Task: estimate the RPBE result for monoclinic CoGe [C2/m] (remark: not checked against measurements).
Answer: (ρλ)_xx along a, constant mean free path 32.8 ×10⁻¹⁶ Ω m², resistivity–mean free path product ρλ, yy component along b, constant-λ approximation 6.29 ×10⁻¹⁶ Ω m², (ρλ)_zz, constant mean free path 19.2 ×10⁻¹⁶ Ω m², off-diagonal xz component of the product of resistivity and mean free path, constant-λ model 1.21 ×10⁻¹⁶ Ω m² and ρλ averaged over directions at constant λ 12.4 ×10⁻¹⁶ Ω m²